DFT results

Compound	System	Method	Remark	Activation energy for the domain wall to step through the defect (easier direction) [eV]	Barrier to the wall stepping through the defect in the less favorable direction [eV]	Overall DW propagation barrier across the defect site (easier direction) [eV]	Overall barrier to wall passage through the defect, higher-barrier direction [eV]
V_O at the 180° (100) domain wall in orthorhombic Pca2_1 Hf₀.₅Zr₀.₅O₂	with the tetragonal pattern kept and the polar layers in register, cations ordered in planes that alternate along c, charge 0, defect at (0.25, 0.75, 0.25) of the non-polar parent's cell, 3-fold O site, one defect per 51 Å² of wall, wall moving with oxygen staying in its cation tetrahedron	LDA on r2SCAN+rVV10 geometries	not checked against measurements; the wall slides freely from some places; the fixed cell favours places midway through a step; depends on the cell's width	0.038	0.042	0.382	0.389
a vacancy of N at the 180° domain wall on (10-10) in wurtzite AlN	the zigzag inversion boundary IDB*, charge +3, one defect per 185 Å² of wall, wall moving held flat	r2SCAN on r2SCAN+rVV10 geometries	not checked against measurements; the path didn't fully converge; uncorrected for its images' field, which can attract the wall	4.213	5.228	6.526	6.526